Relaxed structures from a DFT study of interstitial O near the interface of Al2O3 on Ga-terminated GaAs(001)

They can include metastable forms and reference structures, such as a clean host or a free molecule. Learned potentials proposed many of the starting structures, and made any amorphous part.

A periodic cell (Al56As48Ga56H2O96), relaxed in r2SCAN:
258
Lattice="11.3358 0 0 0 11.3358 0 -0.0466 0.1965 31.2178" pbc="T T T"
Ga 7.995 2.551 0.149
O 1.753 4.113 0.244
Ga 8.664 8.706 0.157
Ga 2.585 8.858 0.236
Ga 5.801 5.504 0.333
Ga 0.108 11.281 0.299
Ga 5.229 0.44 0.488
O 9.686 3.126 0.452
Ga 2.863 2.916 0.98
As 10.1 4.472 1.531
As 1.312 7.204 1.495
As 7.058 7.279 1.484
As 4.089 10.061 1.731
As 9.892 10.075 1.732
As 1.326 1.357 1.91
As 6.897 1.442 1.903
As 4.368 4.451 1.959
Ga 8.433 5.752 2.929
Ga 5.624 8.628 3.013
Ga 0.005 3.004 3.122
Ga 2.729 5.874 3.055
Ga 11.304 8.56 3.055
Ga 8.461 0.07 3.186
Ga 2.773 0.039 3.299
Ga 5.677 2.982 3.349
As 9.863 7.13 4.443
As 9.859 1.588 4.513
As 1.419 4.394 4.539
As 4.189 7.252 4.483
As 7.025 9.979 4.536
As 4.204 1.514 4.634
As 7.13 4.436 4.581
As 1.325 9.945 4.593
Ga 11.263 0.117 5.925
Ga 5.606 5.816 5.914
Ga 11.284 5.775 5.929
Ga 8.463 8.547 5.915
Ga 5.641 0.085 5.991
Ga 2.788 2.957 6
Ga 8.485 2.967 5.986
Ga 2.793 8.598 5.985
As 9.863 10.009 7.328
As 1.349 1.511 7.369
As 7.054 1.536 7.373
As 4.226 4.385 7.363
As 9.895 4.365 7.388
As 1.364 7.18 7.372
As 7.027 7.185 7.369
As 4.203 10.018 7.391
Ga 2.776 0.096 8.794
Ga 8.47 0.093 8.758
Ga 5.622 2.948 8.786
Ga 11.277 2.924 8.795
Ga 2.796 5.779 8.779
Ga 8.442 5.758 8.787
Ga 5.622 8.606 8.798
Ga 11.289 8.62 8.779
As 4.206 1.514 10.186
As 9.865 1.489 10.21
As 1.377 4.347 10.156
As 7.034 4.345 10.225
As 4.19 7.205 10.213
As 9.852 7.2 10.178
As 1.37 10.015 10.233
As 7.057 10.032 10.175
Ga 11.303 5.778 11.545
Ga 5.644 0.094 11.592
Ga 2.76 2.924 11.57
Ga 8.419 2.871 11.633
Ga 5.617 5.798 11.62
Ga 8.444 8.615 11.61
Ga 11.294 0.104 11.655
Ga 2.784 8.6 11.683
As 9.907 4.322 12.918
As 4.155 4.352 12.948
As 1.386 1.543 13.049
As 1.333 7.134 13.046
As 6.994 7.263 13.041
As 4.265 10.044 13.041
As 9.882 9.984 13.05
As 7 1.463 13.099
Ga 8.494 5.766 14.233
Ga 2.89 0.169 14.429
Ga 5.494 2.951 14.395
Ga 11.283 2.99 14.435
Ga 2.78 5.704 14.439
Ga 11.311 8.593 14.494
Ga 8.437 11.319 14.495
Ga 5.552 8.613 14.594
As 6.998 4.446 15.562
As 9.876 1.496 15.793
As 9.838 7.046 15.813
As 1.587 9.974 15.768
As 4.006 7.189 15.886
As 4.124 1.65 15.98
As 1.364 4.317 15.95
As 7.091 9.956 16.084
Ga 8.223 2.898 16.877
Ga 0.224 0.193 16.962
Ga 5.622 5.814 17.03
Ga 5.813 0.398 17.212
Ga 0.163 5.978 17.312
Ga 8.21 8.016 17.336
Ga 2.382 2.719 17.594
Ga 2.648 8.578 17.669
O 6.992 1.783 17.869
O 6.668 7.152 17.939
O 0.905 7.68 17.889
H 5.035 4.745 18.022
O 1.29 1.236 18.178
O 8.701 3.702 18.442
O 11.164 10.406 18.413
O 4.314 8.391 18.629
O 4.783 11.23 18.675
Al 11.106 8.699 18.8
O 11.251 5.086 18.914
O 9.43 7.996 18.85
O 2.826 3.885 18.988
O 2.315 9.978 19.206
Al 7.541 2.431 19.486
Al 5.818 7.614 19.526
Al 1.116 11.288 19.545
Al 10.027 3.873 19.663
Al 4.019 9.747 19.774
Al 5.206 0.787 20.095
O 6.386 3.776 20.069
Al 4.384 4.045 20.071
Al 1.383 4.749 20.112
O 4.915 6.055 20.205
O 6.918 0.752 20.3
O 9.132 2.303 20.292
O 0.339 3.165 20.33
O 1.879 6.598 20.269
O 7.34 6.903 20.39
O 6.072 9.302 20.416
Al 8.881 7.677 20.57
O -0.019 8.594 20.578
O 4.349 2.229 20.681
Al 7.234 5.192 20.799
O 10.896 11.277 20.76
O 9.047 4.907 20.851
O 1.855 0.881 20.99
Al 3.462 6.694 21.027
O 3.831 8.444 21.149
O 8.735 9.358 21.098
Al 7.33 10.494 21.182
O 4.28 11.012 21.171
Al 9.737 1.123 21.339
O 3.077 4.651 21.261
Al 0.573 7.069 21.4
O 0.314 5.284 21.646
Al 10.401 9.797 21.577
Al 0.897 2.209 21.655
Al 3.386 1.181 21.812
O 9.89 7.126 22.04
O 8.565 0.235 22.206
Al 5.016 9.274 22.235
Al 9.994 5.251 22.386
O 6.756 5.204 22.515
O 10.767 1.844 22.605
O 2.161 2.738 22.807
O 6.467 10.324 22.822
O 3.539 6.549 22.9
Al 2.97 4.481 23.02
O 1.05 7.674 23.011
O 6.032 7.867 23.017
O 6.67 2.11 23.244
O 9.019 3.849 23.304
Al 5.384 6.181 23.31
O 10.748 9.679 23.31
O 3.982 0.845 23.449
Al 7.228 3.793 23.501
O 4.622 4.365 23.601
O 3.722 9.4 23.594
Al 7.652 0.334 23.734
Al 10.647 7.606 23.818
Al 2.644 7.913 23.791
Al 9.839 2.449 23.99
O 10.636 5.812 24.02
Al 7.133 8.846 24.076
O 1.486 0.681 24.268
Al 5.334 1.616 24.259
Al 3.073 10.888 24.447
Al 0.377 10.658 24.455
Al 1.534 2.568 24.604
O 2.025 4.436 24.552
O 8.24 10.178 24.552
O 8.762 7.794 24.669
O 8.759 1.377 24.812
O 11.153 3.076 24.954
O 1.756 9.675 25.005
O 6.806 4.213 25.148
O 5.282 6.281 25.064
O 6.411 0.485 25.186
Al 4.995 4.447 25.389
Al 10.863 4.796 25.4
O 4.675 2.639 25.507
O 2.322 7.173 25.468
Al 9.472 9.369 25.491
O 11.01 8.153 25.564
O 6.101 8.945 25.608
O 10.607 10.758 25.805
O 3.973 11.387 25.929
Al 2.239 5.45 26.017
Al 1.323 8.451 26.224
O 9.381 5.126 26.322
Al 5.84 7.325 26.33
Al 7.792 1.128 26.39
O 2.022 2.301 26.367
Al 5.629 10.513 26.356
Al 8.947 7.08 26.494
Al 3.697 1.723 26.594
O 3.753 4.851 26.639
Al 7.594 4.552 26.714
O 0.621 5.22 26.738
O 7.321 6.492 26.812
O 7.914 2.763 27.003
O 8.863 8.897 27.081
Al 10.54 11.083 27.528
O 4.606 7.218 27.582
O 6.674 11.457 27.579
O 9.078 0.671 27.748
Al 0.851 2.296 27.764
O 6.042 4.509 27.811
O 2.066 8.998 27.756
O 4.796 9.822 27.828
O 0.698 0.549 28.003
O 10.658 3.151 27.988
O 9.916 6.902 28.002
Al 10.377 5.158 28.112
O 4.333 1.655 28.214
Al 4.506 5.521 28.255
Al 8.993 2.615 28.401
Al 3.726 8.514 28.384
O 10.992 9.697 28.5
O 8.607 4.488 28.715
Al 9.64 8.545 28.75
Al 4.771 11.279 28.775
Al 1.399 10.343 28.918
O 1.848 2.84 29.114
O 3.022 5.387 29.101
Al 7.632 11.397 29.173
Al 6.953 4.858 29.295
O 2.988 11.288 29.301
Al 3.12 1.719 29.531
O 0.098 5.365 29.584
O 5.679 6.026 29.738
O 8.393 9.81 29.689
O 8.153 1.759 29.768
Al 1.705 4.578 29.783
O 3.514 8.499 30.068
O 5.958 11.393 30.078
H 10.766 0.94 30.348
O 9.812 7.759 30.468
O 1.155 10.143 30.709
O 6.949 4.251 30.948
O 3.933 1.972 31.05
Ga 10.948 6.359 31.122

A periodic cell (Al56As48Ga56H2O96, charge -2), relaxed in r2SCAN:
258
Lattice="11.3358 0 0 0 11.3358 0 -0.0466 0.1965 31.2178" pbc="T T T"
Ga 8.668 8.735 0.147
Ga 0.193 0.033 0.285
Ga 2.703 8.967 0.303
Ga 5.709 5.818 0.35
Ga 7.933 3.395 0.528
Ga 2.967 3.128 0.839
As 9.883 4.503 1.525
As 1.311 7.26 1.472
As 6.981 7.535 1.554
As 4.265 10.378 1.557
As 9.91 10.178 1.68
As 1.399 1.566 1.821
As 6.984 1.675 1.96
As 4.417 4.569 2.021
Ga 8.424 5.963 2.931
Ga 11.265 3.079 3.032
Ga 11.317 8.658 3.007
Ga 5.505 8.887 2.99
Ga 2.841 0.142 3.149
Ga 2.713 5.963 3.055
Ga 8.48 0.168 3.156
Ga 5.662 3.072 3.428
As 9.871 1.667 4.513
As 1.35 4.475 4.495
As 9.851 7.296 4.462
As 4.182 7.369 4.47
As 1.351 10.089 4.514
As 7.002 10.12 4.538
As 4.158 1.603 4.649
As 7.143 4.572 4.587
Ga 11.283 0.197 5.894
Ga 5.593 5.934 5.896
Ga 11.259 5.877 5.898
Ga 2.775 8.714 5.932
Ga 8.434 8.685 5.91
Ga 5.629 0.207 5.99
Ga 2.733 3.055 5.969
Ga 8.49 3.075 5.961
As 4.204 4.477 7.336
As 1.354 7.284 7.345
As 9.867 10.111 7.327
As 1.337 1.594 7.375
As 7.055 1.645 7.372
As 9.894 4.458 7.388
As 7.017 7.286 7.371
As 4.195 10.106 7.382
Ga 8.465 0.187 8.745
Ga 2.782 5.872 8.748
Ga 2.771 0.173 8.783
Ga 5.602 3.043 8.764
Ga 11.265 3.003 8.789
Ga 8.429 5.843 8.772
Ga 5.605 8.692 8.79
Ga 11.277 8.698 8.762
As 1.378 4.423 10.147
As 4.205 1.588 10.18
As 9.858 1.565 10.218
As 7.025 4.42 10.222
As 4.181 7.276 10.211
As 9.849 7.268 10.175
As 1.365 10.083 10.23
As 7.055 10.109 10.17
Ga 11.295 5.836 11.537
Ga 5.639 0.161 11.584
Ga 11.286 0.164 11.65
Ga 8.406 2.937 11.632
Ga 2.754 2.988 11.56
Ga 5.605 5.861 11.613
Ga 8.437 8.678 11.599
Ga 2.773 8.661 11.678
As 9.91 4.372 12.924
As 1.385 1.595 13.047
As 4.154 4.401 12.951
As 1.327 7.181 13.047
As 6.995 7.313 13.037
As 4.264 10.1 13.037
As 6.998 1.513 13.106
As 9.881 10.032 13.053
Ga 8.491 5.81 14.234
Ga 2.881 0.208 14.431
Ga 5.487 2.992 14.4
Ga 11.283 3.027 14.444
Ga 2.772 5.744 14.438
Ga 11.303 8.628 14.498
Ga 8.434 11.358 14.5
Ga 5.552 8.658 14.581
As 7.003 4.478 15.564
As 9.881 1.523 15.807
As 9.844 7.065 15.827
As 1.589 9.994 15.771
As 4.009 7.232 15.87
As 4.124 1.676 15.988
As 1.379 4.331 15.967
As 7.098 9.972 16.085
Ga 8.217 2.92 16.885
Ga 0.222 0.193 16.977
Ga 5.611 5.841 17.017
Ga 5.812 0.404 17.208
Ga 0.165 5.965 17.335
Ga 8.206 8.014 17.354
Ga 2.386 2.716 17.626
Ga 2.642 8.576 17.684
O 6.992 1.787 17.86
O 6.663 7.154 17.949
O 0.91 7.665 17.903
H 5.006 4.787 17.997
O 1.292 1.222 18.198
O 11.173 10.376 18.411
O 8.695 3.703 18.456
O 4.3 8.347 18.631
O 4.778 11.22 18.658
Al 11.106 8.672 18.823
O 11.254 5.059 18.93
O 9.432 7.958 18.862
O 2.832 3.869 19.027
O 2.326 9.955 19.218
Al 7.534 2.4 19.492
Al 5.804 7.571 19.548
Al 1.116 11.261 19.563
Al 10.03 3.839 19.675
Al 4.042 9.705 19.785
Al 5.196 0.763 20.091
O 6.376 3.737 20.084
Al 4.362 4.021 20.149
Al 1.38 4.722 20.161
O 4.888 5.997 20.245
O 6.91 0.721 20.281
O 9.141 2.248 20.262
O 0.34 3.13 20.346
O 1.865 6.571 20.309
O 7.329 6.843 20.397
O 6.082 9.268 20.361
Al 8.874 7.619 20.582
O -0.018 8.555 20.594
O 4.337 2.196 20.702
Al 7.235 5.137 20.831
O 10.893 11.225 20.751
O 9.044 4.853 20.864
O 1.842 0.861 21.007
Al 3.443 6.655 21.085
O 3.872 8.394 21.15
O 8.725 9.3 21.093
O 4.272 10.977 21.146
Al 7.318 10.443 21.163
Al 9.739 1.078 21.329
O 3.037 4.616 21.326
Al 0.551 7.026 21.443
Al 10.384 9.754 21.584
Al 0.895 2.191 21.691
O 0.301 5.233 21.668
Al 3.382 1.124 21.816
O 9.891 7.065 22.039
O 8.562 0.176 22.176
Al 5.015 9.202 22.288
Al 9.983 5.184 22.41
O 6.773 5.151 22.546
O 10.756 1.79 22.6
O 6.457 10.274 22.788
O 2.13 2.721 22.862
O 3.514 6.523 22.952
O 6.046 7.803 23.015
Al 2.926 4.485 23.121
O 1.037 7.591 23.062
O 6.659 2.061 23.218
O 9.019 3.776 23.296
Al 5.376 6.123 23.333
O 10.762 9.616 23.293
O 3.981 0.756 23.427
Al 7.237 3.728 23.536
O 4.62 4.338 23.582
O 3.73 9.322 23.616
Al 7.659 0.248 23.72
Al 10.631 7.523 23.856
Al 2.605 7.85 23.917
Al 9.832 2.378 23.997
O 10.608 5.731 24.039
Al 7.163 8.739 24.101
Al 5.342 1.516 24.226
O 1.508 0.586 24.261
Al 0.409 10.56 24.436
Al 3.07 10.818 24.446
O 8.261 10.089 24.51
Al 1.536 2.557 24.649
O 8.772 7.72 24.649
O 2.017 4.403 24.681
O 8.735 1.311 24.782
O 11.136 2.999 24.964
O 1.772 9.538 24.988
O 6.407 0.381 25.139
O 5.294 6.221 25.077
O 6.824 4.123 25.189
O 4.658 2.546 25.435
Al 5.027 4.359 25.359
Al 10.847 4.719 25.43
Al 9.474 9.305 25.505
O 2.306 7.078 25.598
O 11.004 8.062 25.586
O 6.105 8.869 25.608
O 10.668 10.647 25.785
O 3.96 11.316 25.92
O 9.347 5.045 26.344
Al 1.301 8.38 26.292
Al 7.762 1.036 26.381
O 1.998 2.21 26.381
Al 2.238 5.385 26.378
Al 5.852 7.25 26.358
Al 5.595 10.43 26.352
Al 8.949 6.997 26.517
Al 3.691 1.671 26.565
O 3.836 4.679 26.602
Al 7.567 4.478 26.828
O 0.521 5.085 26.812
O 7.327 6.437 26.802
O 7.893 2.644 27.056
O 8.866 8.789 27.064
O 8.953 0.29 27.52
Al 10.536 10.977 27.507
O 4.65 7.164 27.638
O 6.55 11.424 27.552
Al 0.787 2.244 27.765
O 6.027 4.519 27.835
O 2.07 8.976 27.786
O 4.773 9.762 27.847
O 0.652 0.498 28.017
O 10.585 3.054 28.011
O 9.887 6.82 28.04
Al 10.269 5.058 28.142
O 4.331 1.656 28.175
Al 4.416 5.439 28.191
O 2.59 5.595 28.386
Al 3.719 8.459 28.422
Al 8.914 2.598 28.522
O 11 9.613 28.506
O 8.508 4.391 28.747
Al 4.842 11.279 28.731
Al 9.623 8.469 28.767
Al 1.404 10.32 28.942
O 1.839 2.878 29.044
Al 7.744 11.312 29.074
O 3 11.29 29.261
Al 3.098 1.719 29.468
Al 6.721 4.579 29.492
Al 1.653 4.681 29.541
O -0.031 5.255 29.634
O 8.367 9.669 29.629
O 8.543 1.413 29.723
O 5.136 5.525 29.864
O 6.05 11.452 30.009
O 3.508 8.419 30.111
H 10.915 1.052 30.333
O 6.607 3.037 30.378
O 9.828 7.748 30.514
O 1.197 10.173 30.736
O 3.944 2.148 30.917
Ga 5.747 1.56 31.126
O 7.352 5.29 31.081
O 2.105 4.646 31.17
Ga 10.886 6.315 31.161

A periodic cell (Al56As48Ga56H2O96, charge -1, net moment 1 μB), relaxed in r2SCAN:
258
Lattice="11.3358 0 0 0 11.3358 0 -0.0466 0.1965 31.2178" pbc="T T T"
Ga 8.68 8.744 0.134
Ga 2.607 8.865 0.228
Ga 0.184 0.018 0.274
Ga 5.71 5.828 0.338
Ga 7.927 3.401 0.517
Ga 2.978 3.136 0.825
As 9.877 4.493 1.527
As 1.277 7.22 1.495
As 7.007 7.527 1.543
As 9.913 10.177 1.679
As 1.392 1.581 1.792
As 4.06 10.137 1.773
As 6.951 1.652 1.936
As 4.427 4.575 2.009
Ga 8.436 5.959 2.938
Ga 11.267 3.086 3.035
Ga 11.306 8.66 3.016
Ga 8.487 0.187 3.139
Ga 2.727 5.95 3.064
Ga 5.622 8.814 3.082
Ga 2.782 0.249 3.231
Ga 5.673 3.081 3.413
As 9.871 1.674 4.508
As 1.352 4.478 4.498
As 9.854 7.295 4.47
As 4.18 7.356 4.493
As 1.344 10.082 4.528
As 7.151 4.569 4.585
As 7.037 10.149 4.564
As 4.181 1.633 4.673
Ga 11.277 0.211 5.909
Ga 5.612 5.922 5.917
Ga 11.265 5.88 5.91
Ga 8.452 8.687 5.932
Ga 5.633 0.212 6.015
Ga 2.734 3.071 5.99
Ga 8.496 3.078 5.97
Ga 2.787 8.724 5.955
As 4.209 4.484 7.349
As 1.36 7.288 7.348
As 9.877 10.116 7.338
As 1.34 1.6 7.38
As 7.063 1.653 7.379
As 9.899 4.462 7.391
As 7.025 7.291 7.376
As 4.202 10.113 7.394
Ga 2.773 0.18 8.796
Ga 8.47 0.193 8.759
Ga 5.61 3.046 8.779
Ga 11.269 3.008 8.8
Ga 8.436 5.846 8.782
Ga 2.789 5.88 8.762
Ga 5.613 8.694 8.803
Ga 11.288 8.704 8.776
As 1.383 4.429 10.149
As 4.209 1.594 10.184
As 9.865 1.57 10.222
As 7.032 4.426 10.226
As 4.187 7.282 10.217
As 9.856 7.273 10.177
As 1.371 10.089 10.236
As 7.062 10.112 10.174
Ga 11.3 5.84 11.544
Ga 5.644 0.165 11.591
Ga 8.41 2.941 11.64
Ga 2.758 2.994 11.568
Ga 5.61 5.865 11.622
Ga 8.443 8.681 11.607
Ga 11.291 0.168 11.659
Ga 2.779 8.666 11.689
As 9.915 4.376 12.925
As 1.39 1.599 13.049
As 4.158 4.405 12.953
As 1.332 7.184 13.049
As 7 7.317 13.039
As 4.269 10.104 13.039
As 7.002 1.517 13.107
As 9.886 10.035 13.055
Ga 8.495 5.812 14.237
Ga 2.884 0.211 14.435
Ga 5.489 2.994 14.405
Ga 11.287 3.031 14.448
Ga 2.776 5.747 14.443
Ga 11.307 8.63 14.503
Ga 8.438 11.36 14.503
Ga 5.556 8.661 14.586
As 7.006 4.481 15.564
As 9.884 1.527 15.805
As 9.848 7.067 15.825
As 1.592 9.997 15.771
As 4.011 7.237 15.869
As 4.127 1.676 15.988
As 1.384 4.334 15.966
As 7.102 9.974 16.084
Ga 8.217 2.92 16.885
Ga 0.223 0.195 16.977
Ga 5.612 5.846 17.016
Ga 5.813 0.402 17.211
Ga 0.168 5.967 17.336
Ga 8.21 8.015 17.354
Ga 2.389 2.714 17.626
Ga 2.642 8.578 17.689
O 6.994 1.785 17.858
O 6.664 7.159 17.946
O 0.91 7.668 17.899
H 5.007 4.792 17.994
O 1.294 1.222 18.195
O 11.173 10.378 18.409
O 8.694 3.703 18.455
O 4.301 8.347 18.631
O 4.778 11.219 18.659
Al 11.106 8.675 18.821
O 11.255 5.057 18.927
O 9.433 7.96 18.86
O 2.837 3.866 19.023
O 2.325 9.954 19.214
Al 7.535 2.399 19.491
Al 5.806 7.57 19.548
Al 1.116 11.261 19.562
Al 10.03 3.838 19.672
Al 4.039 9.703 19.786
Al 5.197 0.76 20.092
O 6.374 3.735 20.08
Al 4.363 4.015 20.149
Al 1.382 4.719 20.157
O 4.891 5.999 20.245
O 6.911 0.718 20.281
O 9.141 2.248 20.262
O 0.34 3.129 20.343
O 1.865 6.568 20.303
O 7.331 6.843 20.392
O 6.076 9.265 20.371
Al 8.875 7.618 20.579
O -0.017 8.554 20.592
O 4.338 2.193 20.705
Al 7.234 5.136 20.824
O 10.893 11.223 20.752
O 9.044 4.853 20.861
O 1.843 0.859 21.007
Al 3.442 6.654 21.078
O 3.859 8.395 21.15
O 8.723 9.299 21.094
O 4.273 10.974 21.15
Al 7.318 10.442 21.165
Al 9.739 1.076 21.328
O 3.037 4.613 21.32
Al 0.553 7.025 21.438
Al 10.383 9.752 21.583
Al 0.895 2.19 21.688
O 0.304 5.232 21.667
Al 3.382 1.12 21.816
O 9.893 7.065 22.037
O 8.562 0.177 22.178
Al 5.011 9.203 22.279
Al 9.984 5.184 22.405
O 6.771 5.146 22.54
O 10.758 1.786 22.6
O 6.457 10.271 22.795
O 2.127 2.722 22.862
O 3.514 6.517 22.947
O 6.04 7.803 23.01
Al 2.922 4.484 23.114
O 1.038 7.592 23.058
O 6.663 2.053 23.218
O 9.021 3.775 23.293
Al 5.376 6.121 23.323
O 10.758 9.612 23.296
O 3.98 0.757 23.431
Al 7.239 3.724 23.526
O 4.615 4.331 23.577
O 3.728 9.322 23.617
Al 7.658 0.257 23.719
Al 10.631 7.524 23.846
Al 2.609 7.846 23.906
Al 9.833 2.378 23.994
O 10.608 5.732 24.037
Al 7.154 8.755 24.085
Al 5.341 1.517 24.226
O 1.508 0.589 24.264
Al 0.407 10.563 24.431
Al 3.069 10.817 24.448
O 8.256 10.099 24.511
Al 1.535 2.55 24.643
O 8.772 7.726 24.641
O 2.012 4.404 24.678
O 8.733 1.318 24.788
O 11.136 2.993 24.968
O 1.767 9.543 24.992
O 6.406 0.387 25.15
O 5.295 6.215 25.069
O 6.824 4.119 25.179
Al 5.026 4.358 25.349
O 4.665 2.546 25.441
Al 10.855 4.715 25.421
Al 9.471 9.307 25.489
O 2.306 7.076 25.592
O 10.998 8.056 25.586
O 6.104 8.874 25.603
O 10.659 10.652 25.777
O 3.957 11.316 25.926
O 9.353 5.039 26.341
Al 5.859 7.25 26.341
Al 1.298 8.375 26.281
Al 5.594 10.431 26.348
Al 7.758 1.047 26.377
O 2 2.214 26.381
Al 2.238 5.379 26.359
Al 8.959 7.002 26.498
Al 3.692 1.673 26.565
O 3.836 4.676 26.598
Al 7.567 4.483 26.805
O 0.524 5.073 26.815
O 7.337 6.44 26.789
O 7.884 2.651 27.063
O 8.867 8.797 27.057
O 8.946 0.303 27.531
Al 10.525 10.982 27.492
O 4.654 7.164 27.62
O 6.539 11.426 27.569
Al 0.784 2.25 27.754
O 6.034 4.535 27.826
O 2.062 8.968 27.785
O 4.767 9.758 27.845
O 0.646 0.502 28.008
O 10.578 3.048 28.018
O 9.89 6.821 28.031
Al 10.271 5.056 28.124
O 4.321 1.65 28.183
Al 4.42 5.444 28.175
O 2.599 5.599 28.389
Al 3.715 8.448 28.4
Al 8.905 2.6 28.525
O 10.991 9.622 28.498
Al 9.622 8.469 28.746
Al 4.834 11.272 28.725
O 8.518 4.4 28.756
Al 1.391 10.325 28.91
O 1.833 2.873 29.048
Al 7.74 11.309 29.064
O 2.988 11.277 29.268
Al 3.085 1.706 29.468
Al 6.747 4.627 29.469
Al 1.656 4.68 29.53
O -0.031 5.25 29.626
O 8.363 9.671 29.627
O 8.507 1.422 29.736
O 5.157 5.558 29.85
O 6.02 11.435 30.033
O 3.527 8.391 30.1
H 10.914 1.043 30.324
O 6.607 3.085 30.352
O 9.828 7.749 30.506
O 1.177 10.15 30.713
O 3.939 2.11 30.93
Ga 5.771 1.613 31.05
O 7.364 5.309 31.087
Ga 10.853 6.294 31.135
O 2.112 4.65 31.161
